HSE06 on r2SCAN geometries predicts that an In atom (bonded to 5 O; 3.90 Å from the defect) at an O vacancy (charge 0; the missing O was bonded to 1 In, 1 Ga and 2 Zn; nearest metals Zn at 1.5 Å, Ga at 1.7 Å, In at 1.9 Å, Zn at 2.6 Å and Zn at 3.6 Å) in amorphous In-Ga-Zn oxide (In:Ga:Zn = 2:1:2) (remark: such values missed their lab check, which had only other elements; a learned potential made the glass; the sign means little, as η is near 1) has a quadrupole coupling C_Q of ¹¹⁵In of 165 MHz.

LAK on r2SCAN geometries gives an In atom (bonded to 6 O at 2.10 to 2.31 Å) in amorphous indium gallium zinc oxide with an atomic ratio of In:Ga:Zn = 5:1:3 (non-defective cell, melt-quench realization 2) (remark: such values missed their lab check, which had only other elements; a learned potential made the glass) a quadrupole coupling C_Q of ¹¹⁵In of -98 MHz.